First-principles data

Compound	Space group	Theory	Remark	Result
CaPd3	Pm-3m	DFT (r2SCAN)	-	electronic density of states at the Fermi level N(E_F) 0.72 per eV per atom
Ba1 Cu1 Mg3	Pm-3m	DFT (r2SCAN)	metallic, and in good metals electrons carry most of the heat	bulk-to-shear modulus ratio 1.40; speed of sound (longitudinal) 4.38 km s⁻¹; transverse wave speed c_T 2.65 km s⁻¹; mean sound speed 2.93 km s⁻¹; Θ_D 291 K; κ_ph,min 0.60 W/m·K
In1 Ir5 Sc2 Si2	P4/mbm	DFT (r2SCAN)	-	absorptive part of the interband relative permittivity at 3 eV 15; absorptive part of the interband relative permittivity at 5 eV 11
Ge4 Hf1 Ni6	P-6m2	DFT (r2SCAN)	-	mean Bader charge on hafnium atoms 1.71 e; mean Bader charge on nickel atoms -0.18 e; mean Bader charge on germanium atoms -0.15 e
Au2 Bi1 K4 Sb1	Amm2	r2SCAN+rVV10	-	calculated direct band gap with SOC 1.15 eV
C12H18Fe3N4O18	P-1	r2SCAN+U+rVV10 shifted to the HSE06 gap	-	calculated optical absorption onset relative to E_g 0.01 eV; direct absorption edge (α = 10 μm⁻¹) 1.86 eV; direct optical absorption coefficient α at λ = 589 nm 1.6 per μm; η_max of an ideal 0.5 μm thick solar cell (direct transitions only) 22.3 %
Al5 Ga1 Pd6	Immm	DFT (r2SCAN)	-	real part ε_1 of the complex permittivity for 633 nm light -6.9; imaginary part of the relative permittivity at 633 nm 1.5
Cr4GaC2P	P-6m2	DFT (r2SCAN)	-	volume 12 Å^3/atom
VRh2Al3	P4/mmm	DFT (r2SCAN)	-	electronic density of states at the Fermi level N(E_F) 0.50 per eV per atom
Ba3YHf2O9	P-3m1	DFT (r2SCAN)	-	orbital-resolved DOS at E_F for Ba 5d (eV⁻¹ per Ba atom) 0.034; orbital-resolved DOS at E_F for Y 4d (eV⁻¹ per Y atom) 0.013; orbital-resolved DOS at E_F for Hf 5d (eV⁻¹ per Hf atom) 0.006; orbital-resolved DOS at E_F for O 2p (eV⁻¹ per O atom) 0.63
Fr4HfS4	I-42m	r2SCAN + spin-orbit coupling	-	spin splitting of the valence band 4 meV; α (VB spin splitting) 0.07 eV Å; spin-orbit-induced spin splitting in the conduction band 0.00 meV
Au1 Cs4 O1 Rb2	Cm	DFT (r2SCAN)	-	mean Bader charge on cesium atoms 0.61 e; mean Bader charge on rubidium atoms 0.12 e; mean Bader charge on gold atoms -1.08 e; mean Bader charge on oxygen atoms -1.47 e